Calculated properties

* cobalt disilicide in Fm-3m, added Sb atom, kick-out configuration on an Si site: RPBE (remark: not checked against measurements; a lower pair with a displaced host atom isn't counted; probably only metastable against splitting into two defects) defect formation energy relative to the lowest-energy Sb site at the Co-rich limit where a native defect becomes spontaneous 1.71 eV, defect formation energy relative to the lowest-energy Sb site at the Si-rich limit where a native defect becomes spontaneous 1.26 eV, formation energy above that of the most favorable Sb site, for chemical potentials at the middle of their allowed range 1.49 eV